Calculated properties

* Sr3Au8In3 (C2/m): DFT-r2SCAN minimum gold–indium bond distance d<sub>min</sub> 2.70 angstrom, d<sub>NN</sub>(Au–Au) 2.77 angstrom, minimum strontium–gold bond distance d<sub>min</sub> 3.16 angstrom
* CaMg3Ga4 (P4/mmm): DFT-r2SCAN color coordinate L* 92, CIE a* 1, CIELAB b* 13, chroma in the CIE L*a*b* colour space 13
* La<sub>4</sub>Ir<sub>2</sub>Au (Pnma): DFT-r2SCAN Fermi-level density of states 0.62 per eV per atom
* KRhAs<sub>2</sub>O<sub>7</sub> (P-1): DFT-r2SCAN hole effective mass at 16° from the b axis 3.0 m_e, m<sub>h</sub> at 19° to the (001) plane normal 6.4 m_e, valence-band hole effective mass at an angle of 22° to a 15 m_e
* LiTlZn2O4 (I-42m): DFT-r2SCAN bulk modulus K 101 GPa
* ScAl<sub>2</sub>Sn (I4/mmm): DFT-r2SCAN color coordinate L* 86, CIE a* -4, CIELAB b* 1, chroma in the CIE L*a*b* colour space 4
* GePoO<sub>4</sub> (I4<sub>1</sub>/amd): DFT-r2SCAN electron mass m* in the basal (ab) plane 2.6 m_e, electron mass parallel to the c-axis 0.50 m_e
* silicon ditelluride (SiTe<sub>2</sub>) (P2<sub>1</sub>/c): r²SCAN+rVV10 elastic stiffness C46 0.4 GPa
* ScZn2In (Cmcm): DFT-r2SCAN ε<sub>2</sub> at 3 eV excluding the intraband (Drude) term 12, ε<sub>2</sub> at 5 eV excluding the intraband (Drude) term 10
* ScMnCoSi2 (I-4m2): DFT-r2SCAN enthalpy of formation -0.6 eV/atom
* vanadium triiodide (VI<sub>3</sub>) (C2/c): r²SCAN+U+rVV10 calculated lowest direct bandgap 0.81 eV, calculated band gap in the presence of spin-orbit coupling 0.57 eV [expt.: VI3 (phase not stated): band gap = 0.7 eV]
* BaHfBi<sub>2</sub> (R-3m): r²SCAN+rVV10 elastic stiffness C11 83.4 GPa, elastic stiffness C12 25.1 GPa, elastic stiffness C13 39.2 GPa, elastic stiffness C33 84.7 GPa, elastic stiffness C44 42.7 GPa, elastic stiffness C14 19.9 GPa
* Sc<sub>6</sub>RhO<sub>12</sub> (R-3): r²SCAN shifted to the HSE06 gap ordinary-ray index of refraction at a wavelength of 589 nm 2.55, refractive index for 589 nm light polarised parallel to the c-axis 2.19
* Y<sub>2</sub>ZrPd<sub>9</sub> (P4/mmm): DFT-r2SCAN avg. Bader vol. (Y) 13.2 Å³, avg. Bader vol. (Zr) 12.5 Å³, avg. Bader vol. (Pd) 18.0 Å³
* Ti<sub>8</sub>GeBi<sub>2</sub> (C2/m): DFT-r2SCAN magnetization M 0.1 μB/atom
* Na<sub>3</sub>CoCr<sub>3</sub>S<sub>8</sub> (R-3m): DFT-r2SCAN minimum cobalt–sulfur bond distance d<sub>min</sub> 2.31 angstrom, minimum chromium–sulfur bond distance d<sub>min</sub> 2.40 angstrom, minimum sodium–sulfur bond distance d<sub>min</sub> 2.82 angstrom
* Ta<sub>4</sub>Fe<sub>2</sub>C (Fd-3m): DFT-r2SCAN density of states at the Fermi level with spin-orbit coupling 0.57 per eV per atom, atomisation energy per atom including spin-orbit effects 7.03 eV/atom
* C<sub>16</sub>H<sub>16</sub>BrNO (P2<sub>1</sub>): r²SCAN+rVV10 avg. Bader vol. (C) 10.2 Å³, avg. Bader vol. (H) 6.4 Å³, avg. Bader vol. (O) 17.4 Å³, avg. Bader vol. (N) 14.4 Å³, avg. Bader vol. (Br) 34.2 Å³
* Ti<sub>3</sub>Rh<sub>3</sub>Ge<sub>2</sub>Si (P-62m): DFT-r2SCAN electric field gradient V<sub>zz</sub> at Ge -1.57 ×10²¹ V/m², asymmetry parameter of the electric field gradient at Ge 0.00, magnitude of e²qQ/h at the Ge site 7.43 MHz, highest Ge NQR frequency 1.24 MHz, electric field gradient V<sub>zz</sub> at Si -2.82 ×10²¹ V/m², asymmetry parameter of the electric field gradient at Si 0.00
* Sc<sub>6</sub>PdP<sub>2</sub>S<sub>3</sub> (C2/m): DFT-r2SCAN absorption cross section per unit volume of a small sphere in water from 400 to 700 nm 20 μm²/μm³, absorption cross section per unit volume of a small sphere in water from 700 to 1350 nm 11 μm²/μm³
* FeRh2Ir9 (P4/mmm), 193Ir Mössbauer spectrum: DFT-r2SCAN average isomer shift relative to Ir metal 0.28 mm/s
* BaNi<sub>2</sub>In<sub>8</sub>O<sub>15</sub> (Cmc2<sub>1</sub>): r²SCAN+U shifted to the HSE06 gap n(0) 2.00, optical permittivity ε<sub>opt</sub> 4.02, refractive index at 589 nm 2.06, birefringence in the long-wavelength limit 0.020, optical anisotropy Δn (589 nm) 0.021, Abbe number 24
* Y8GaGe3Se4 (R-3m): r²SCAN+rVV10 magnitude of e²qQ/h at the Ge site 20.3 MHz, highest Ge NQR frequency 3.36 MHz
* Tl<sub>3</sub>Y<sub>2</sub>PuTe<sub>6</sub> (C2/m): r²SCAN+rVV10 shifted to the HSE06 gap n(0) 2.92, optical permittivity ε<sub>opt</sub> 8.52, refractive index at 589 nm 3.21, birefringence in the long-wavelength limit 0.025, optical anisotropy Δn (589 nm) 0.072, absorption threshold for vertical transitions at α = 1 μm⁻¹ 1.48 eV
* C<sub>6</sub>H<sub>14</sub>CuN<sub>2</sub>O<sub>5</sub> (C2/c): r²SCAN+rVV10 number of 2p electrons per carbon atom in filled states 2.6, centre of gravity of the occupied C 2p states with respect to the top of the valence band -5.75 eV, number of 2p electrons per oxygen atom in filled states 4.8, centre of gravity of the occupied O 2p states with respect to the top of the valence band -4.26 eV
* Hf<sub>2</sub>Al<sub>6</sub>Ge (C2/m): DFT-r2SCAN ε<sub>2</sub> at 0.5 eV excluding the intraband (Drude) term 73, ε<sub>2</sub> at 0.75 eV excluding the intraband (Drude) term 57, ε<sub>2</sub> at 1 eV excluding the intraband (Drude) term 55, ε<sub>2</sub> at 1.25 eV excluding the intraband (Drude) term 51, ε<sub>2</sub> at 1.5 eV excluding the intraband (Drude) term 39, ε<sub>2</sub> at 2 eV excluding the intraband (Drude) term 31
* CdBrCl2 (P-1): r²SCAN+rVV10 electron effective mass at 6° from the b axis 0.56 m_e, electron effective mass along a direction 8° from [100] 3.9 m_e, electron effective mass at 7° from c* 5.8 m_e
* K<sub>2</sub>Al<sub>2</sub>Si<sub>3</sub>S<sub>10</sub> (Fdd2): r²SCAN+rVV10 minimum silicon–sulfur bond distance d<sub>min</sub> 2.10 angstrom, minimum aluminum–sulfur bond distance d<sub>min</sub> 2.24 angstrom, minimum potassium–sulfur bond distance d<sub>min</sub> 3.26 angstrom
* MgAg4Al (Amm2): DFT-r2SCAN elastic stiffness C44 53.3 GPa, elastic stiffness C55 42.1 GPa, elastic stiffness C66 58.5 GPa
* Ca<sub>2</sub>FeSbO<sub>6</sub> (I4/m): r²SCAN+U shifted to the HSE06 gap n(0) 2.00, optical permittivity ε<sub>opt</sub> 4.00, refractive index at 589 nm 2.06, birefringence in the long-wavelength limit 0.030, optical anisotropy Δn (589 nm) 0.031, Abbe number 24
* Ba3SrMg3 (Cmmm): DFT-r2SCAN enthalpy of formation 0.0 eV/atom
* Rb<sub>3</sub>KBi<sub>2</sub>O<sub>5</sub> (Cm): DFT-r2SCAN number of 4p electrons per rubidium atom in filled states 6.0, centre of gravity of the occupied Rb 4p states with respect to the top of the valence band -9.87 eV, number of 3p electrons per potassium atom in filled states 6.0, centre of gravity of the occupied K 3p states with respect to the top of the valence band -12.36 eV, number of 6s electrons per bismuth atom in filled states 1.4, centre of gravity of the occupied Bi 6s states with respect to the top of the valence band -8.17 eV